First-principles data

When trigonal S₂Se₂TaW (space group P3m1) (under biaxial strain of -1.2% in the (0001) plane) is calculated with r2SCAN+D3(BJ), the lattice constant a is 3.270 Å, the lattice constant c is 12.67 Å, the density is 8.306 g/cm³, the mean distance to the nearest neighbour is 2.469 Å, the shortest distance from W to its first shell of neighbours is 2.418 Å and the longest distance from W to its first shell of neighbours is 2.532 Å.